At the r2SCAN + spin-orbit coupling level, Ba₂ScHO₃ in No. 107 shows a r2SCAN-calculated gap including spin-orbit effects of 4.11 eV.
According to r2SCAN + spin-orbit coupling, defect chalcopyrite zinc aluminum telluride has a r2SCAN-calculated gap including spin-orbit effects of 1.81 eV.
At the r2SCAN + spin-orbit coupling level, KSrInCl₆ in No. 163 shows a r2SCAN-calculated gap including spin-orbit effects of 4.48 eV.
According to r2SCAN + spin-orbit coupling, C₁₅H₉BrMnN₃O₃ in No. 2 has a r2SCAN-calculated gap including spin-orbit effects of 2.19 eV.
At the r2SCAN + spin-orbit coupling level, NaGeH in No. 11 shows a r2SCAN-calculated gap including spin-orbit effects of 0.44 eV.
At the r2SCAN + spin-orbit coupling level, NbOCl2 in C2/m shows a r2SCAN-calculated gap including spin-orbit effects of 0.91 eV.
When ScBr3 (R-3) is measured, the optical gap is 3.5 eV (p to d band edge, approximate, optical absorption). According to r2SCAN + spin-orbit coupling, scandium tribromide in No. 148 has a r2SCAN-calculated gap including spin-orbit effects of 3.13 eV.
According to r2SCAN + spin-orbit coupling, BaBiCuTe₃ in No. 11 has a r2SCAN-calculated gap including spin-orbit effects of 0.08 eV.
In the lab, BeSe (adamantine, F-43m) shows a band gap of 4.3 eV (300 K). At the r2SCAN + spin-orbit coupling level, beryllium selenide in No. 164 shows a r2SCAN-calculated gap including spin-orbit effects of 3.31 eV.
According to r2SCAN + spin-orbit coupling, Ag₃(PF₆)Br₂ in No. 12 has a r2SCAN-calculated gap including spin-orbit effects of 2.25 eV.
According to r2SCAN + spin-orbit coupling, P4S3I2 in P-1 has a r2SCAN-calculated gap including spin-orbit effects of 2.22 eV.
At the r2SCAN + spin-orbit coupling level, SrLa2Te4 in Imma shows a r2SCAN-calculated gap including spin-orbit effects of 1.04 eV.
At the r2SCAN + spin-orbit coupling level, Pb₃In₂Cl₈ in No. 12 shows a r2SCAN-calculated gap including spin-orbit effects of 2.05 eV.
At the r2SCAN + spin-orbit coupling level, Li₂SrZrO₄ in No. 121 shows a r2SCAN-calculated gap including spin-orbit effects of 5.12 eV.
At the r2SCAN + spin-orbit coupling level, Li2PbUO6 in R3 shows a r2SCAN-calculated gap including spin-orbit effects of 1.66 eV.
At the r2SCAN + spin-orbit coupling level, BaCe₂ZnN₄ in No. 63 shows a r2SCAN-calculated gap including spin-orbit effects of 1.29 eV.
According to r2SCAN + spin-orbit coupling, C₆H₁₂N₂O₃ in No. 2 has a r2SCAN-calculated gap including spin-orbit effects of 5.03 eV.
According to r2SCAN + spin-orbit coupling, LuGaO₃ in No. 185 has a r2SCAN-calculated gap including spin-orbit effects of 3.12 eV.
At the r2SCAN + spin-orbit coupling level, CsLaGe₂Br₈ in No. 2 shows a r2SCAN-calculated gap including spin-orbit effects of 3.12 eV.
According to r2SCAN + spin-orbit coupling, Cs₄LaAc₃S₈ in No. 166 has a r2SCAN-calculated gap including spin-orbit effects of 2.88 eV.
According to r2SCAN + spin-orbit coupling, Rb₂PbHfTe₄ in No. 10 has a r2SCAN-calculated gap including spin-orbit effects of 0.47 eV.
At the r2SCAN + spin-orbit coupling level, C₁₄H₁₀BrN₃ in No. 9 shows a r2SCAN-calculated gap including spin-orbit effects of 1.94 eV.
According to r2SCAN + spin-orbit coupling, Rb₂Na₃I₅ in No. 12 has a r2SCAN-calculated gap including spin-orbit effects of 3.98 eV.
As measured, CdO (Fm-3m) has an optical gap of 2.5 eV (direct). At the r2SCAN + spin-orbit coupling level, cadmium(II) oxide in No. 140 shows a r2SCAN-calculated gap including spin-orbit effects of 0.10 eV.